Computed values

| formula | case | theory | remark | segregation energy from a substitutional site in bulk RhAl (negative if bound) (most stable site) [eV] |
|---|---|---|---|---|
| germanium atom replacing aluminum at the Σ3 [1-10](112) symmetric tilt grain boundary in RhAl of CsCl type | A = 0.87 nm² per solute | PBEsol | not checked against measurements | -0.51 |